compound	system	functional	remark	²⁹Si HFC Axx (principal value of smallest magnitude) [MHz]	intermediate-magnitude principal value of the ²⁹Si hyperfine tensor [MHz]	²⁹Si principal hyperfine coupling constant of largest magnitude [MHz]
Si	Ge_Si-Si_i, charge +1, spin 1/2, about Cs symmetry, nucleus: Si with 3 Si at 2.37 to 2.39 Å and 1 Ge at 2.42 Å, 2.8 Å from the atom with the most spin	HSE	this charge is never the stable one; the isotropic part lacks core polarization	-87.5	-88.8	-89.0